First-principles data

[RPBE ΔSCF on r2SCAN+rVV10 geometries] clean NiSi(010) (Pnma setting, b the shortest axis), Cl atom (bonded to Ta, and to Si of the surface) of intact adsorbed TaCl5, areal coverage of 0.89 per square nanometer (remark: not checked against measurements; the thin slab distorts; the surface is metastable, as it has a lower form; at best metastable, as a reacted form is lower): ΔEB(Cl 2p3/2) + Φ(adsorbate-free surface), relative to the average over 5 Cl bonded to Ta in gaseous TaCl₅ = -1.93 eV